Simulation summary

With rev-vdW-DF2, we obtain for the surface step CHC(O)O* + O* → CC(O)O* + OH* on the (110) face of molybdenum (remark: this method missed its lab check) an activation barrier from the separately adsorbed reactants of 1.40 eV. With r2SCAN+rVV10//rev-vdW-DF2, we obtain for the reaction of adsorbed MoF5 with adsorbed Si to form adsorbed MoF4 and adsorbed SiF on the Si-terminated (112) surface of MoSi2 in the tetragonal structure (remark: the same calculation in rev-vdW-DF2 missed its lab check; further bonds break past the saddle) an activation barrier from the separately adsorbed reactants of 0.97 eV. Calculations on the reaction IrF6* + Si* → IrF5* + SiF* on Ir(111) precovered with 7.8 Si per nm² (1.03 nm² cell) with RPBE//rev-vdW-DF2 (remark: the surface itself rearranges; an adsorbed state may be short-lived; it may split as it lands; only an estimate, as no saddle converged; the top lies below the separated reactants or products) yield an activation barrier from the separately adsorbed reactants of -0.85 eV. Calculations on the elementary step hfac* + HCOOH* → H(hfac)* + HCOO* over Cu(111) (Hhfac: hexafluoroacetylacetone (enol), hfac: hexafluoroacetylacetonate) with r2SCAN+rVV10//rev-vdW-DF2 (remark: the same calculation in rev-vdW-DF2 missed its lab check; the top lies below the separated reactants or products) yield an activation barrier from the separately adsorbed reactants of -0.21 eV. With optB88-vdW//rev-vdW-DF2, we obtain for H2* + F* → HF* + H* on the aluminum-terminated (100) surface of RuAl (remark: the same calculation in rev-vdW-DF2 missed its lab check; the top lies below the separated reactants or products) an activation barrier from the separately adsorbed reactants of 1.52 eV. With r2SCAN+rVV10//rev-vdW-DF2, we obtain for the reaction Al(N(CH3)2)* + H* → Al* + HN(CH3)2* on Al-terminated γ-TiAl(110) (remark: the same calculation in rev-vdW-DF2 missed its lab check; the slab's lower magnetic state isn't used) an activation barrier from the separately adsorbed reactants of 1.84 eV. With RPBE//rev-vdW-DF2, we obtain for the Rh(111) surface reaction H* + AlF* → HF* + Al* (remark: only an estimate, as no saddle converged; the top lies below the separated reactants or products) an activation barrier from the separately adsorbed reactants of 2.27 eV. Calculations on Si2H6* + Cl* → SiH3SiH2* + HCl* over the Ni-terminated δ-Ni2Si (100) surface (cell axes b < a < c) with r2SCAN+rVV10//rev-vdW-DF2 (remark: the same calculation in rev-vdW-DF2 missed its lab check) yield an activation barrier from the separately adsorbed reactants of 1.45 eV. With RPBE//rev-vdW-DF2, we obtain for the reaction between adsorbed Al(N(CH3)2)3 and adsorbed TiBr4 yielding Al(N(CH3)2)3Br and TiBr3 adsorbates on aluminum-terminated Al3Ti(110) (remark: the program warned about an electronic state) an activation barrier from the separately adsorbed reactants of 1.17 eV. Calculations on cyclo[C(C(CH3)2)CHCHC(CH2)CHCH]_ad + O_ad → cyclo[C(C(CH2)(CH3))CHCHC(CH2)CHCH]_ad + OH_ad on the (0001) surface of Ru with RPBE//rev-vdW-DF2 (remark: the barrier may be too low, as DFT didn't follow the whole path) yield an activation barrier from the separately adsorbed reactants of 1.15 eV. Calculations on the reaction H2O* + O* → 2 OH* on Si-terminated IrSi(011) (axes b < a < c) with optB88-vdW//rev-vdW-DF2 (remark: the same calculation in rev-vdW-DF2 missed its lab check; the top lies below the separated reactants or products) yield an activation barrier from the separately adsorbed reactants of -0.05 eV. Calculations on the elementary step TaHBr4(ads) + H(ads) → TaBr4(ads) + H2(ads) on the Al-terminated (110) surface of Al3Ta with rev-vdW-DF2 (remark: this method missed its lab check) yield an activation barrier from the separately adsorbed reactants of 1.17 eV.